At the DFT-LDA level, a neutral barium monovacancy ($\mathrm{V_{Ba}}$) (next to 2 Cu and 10 Ge) in barium copper germanide Ba$_{2}$CuGe$_{3}$ (space group Fmmm) (24-atom host supercell, chemical potentials taken from the elemental phases) (remark: doubtful: it includes the strain energy of another functional's geometry) shows a defect formation enthalpy ΔH$_{f}$ of 3.63 eV.
At the PET-OMat-S (machine-learned potential) level, a neutral Pd-on-Pt antisite (site 2 of 5) in MnPt14Pd (space group P4/mmm) (32-atom cell, from the pure elements) shows a defect formation enthalpy ΔH$_{f}$ of -0.21 eV.
At the r2SCAN+rVV10+SOC level, a neutral rhodium monovacancy ($\mathrm{V_{Rh}}$) in intermetallic YRh$_{2}$Zn$_{3}$ (space group P6/mmm) (36-atom host supercell, chemical potentials taken from the elemental phases) (remark: doubtful: it includes the strain energy of another functional's geometry) shows a defect formation enthalpy ΔH$_{f}$ of 1.62 eV.
At the DFT (PBEsol) level, a neutral cobalt monovacancy ($\mathrm{V_{Co}}$) in intermetallic CoPtNi$_{2}$ (space group I-4m2) (32-atom host supercell, chemical potentials taken from the elemental phases) shows a defect formation enthalpy ΔH$_{f}$ of 1.61 eV.
At the r2SCAN meta-GGA level, a neutral hafnium monovacancy ($\mathrm{V_{Hf}}$) in hafnium titanium silicide HfTiSi (space group P31m) (27-atom host supercell, chemical potentials taken from the elemental phases) shows a defect formation enthalpy ΔH$_{f}$ of 4.56 eV.
According to r2SCAN meta-GGA, a neutral oxygen monovacancy ($\mathrm{V_{O}}$) (site 2 of 3) in tantala (Ta$_{2}$O$_{5}$) (space group Cmmm) (Ta-rich case, periodic cell with 28 atoms) has a defect formation enthalpy ΔH$_{f}$ of 1.91 eV.
According to HSE06 hybrid DFT, neutral antisite aluminum on the lanthanum sublattice ($\mathrm{Al_{La}}$) in intermetallic La$_{2}$CuZn$_{4}$Al$_{3}$ (space group P-4m2) (30-atom host supercell, chemical potentials taken from the elemental phases) (remark: doubtful: it includes the strain energy of another functional's geometry) has a defect formation enthalpy ΔH$_{f}$ of 3.58 eV.
According to SevenNet-l3i5+D3(BJ) (machine-learned potential), a neutral S vacancy (site 2 of 2) in Cd4SSe3 (space group P3m1) (48-atom cell, from the pure elements) has a defect formation enthalpy ΔH$_{f}$ of 2.84 eV.